DFT results

We ran r2SCAN+rVV10 on the reaction SiH3* + H* → SiH2* + H2(g) (elimination from an adsorbed fragment; the group's H leaves with the other site's H) at two neighbouring atoms of a step's edge (Si-SiH3 and Si-H) on otherwise H-covered Si(001)-2×1 with unrebonded SB steps (4.73 nm² cell) (remark: other bonds change too; the path's product lies well above the lowest) and found that its ΔE_ZPE of the reaction, with the products at infinite separation is -0.14 eV.